First-principles data

- AuRbS₂(1 0 0) surface in P4/mbm, #127, 15.3 Å slab: rev-vdW-DF2 calculated band-gap energy 0.91 eV
- Mg₆SSe₅ in C2/m, #12: hybrid DFT (HSE06) calculated band-gap energy 2.79 eV
- Cs₂F₅MoO, (100) surface slab, t_film ≈ 10 Å, surface ∥ parent {110}_cubic, outermost F → Br: hybrid DFT (HSE06) calculated band-gap energy 2.66 eV
- ordered Ag₂Si₀.₅Ge₀.₅SeTe₂ in Cm, #8: hybrid DFT (HSE06) calculated band-gap energy 0.82 eV
- GeMoRu in P-6m2, #187: rev-vdW-DF2 calculated band-gap energy 0.00 eV
- Hf₄PtS₁₀ in C2/m, #12, 2D slab, 2-layer: DFT-LDA calculated band-gap energy 1.10 eV
- Cu₂Mg₃Rh(1 1 0) surface in P4/mmm, #123, 6.6 Å slab: HISS calculated band-gap energy 0.00 eV
- AlAu₂HgSc₄ in C2/m, #12: HSE12 calculated band-gap energy 0.00 eV